Simulation summary

Compound & Space group & Functional & Remark & Computed band gap [eV] \\
\hline
TiWSbAs$_3$ & C2/m & r2SCAN meta-GGA & - & 0.00 \\
TlCa15YSi7O32 & Pm & PBE0 & - & 5.31 \\
NaMn4Ge2 & P4/nmm & r2SCAN meta-GGA & - & 0.00 \\
Tm$_2$Hf$_2$O$_7$ (thulium hafnate) & P1 & HSE06 hybrid DFT & 4f levels left out & 5.57 \\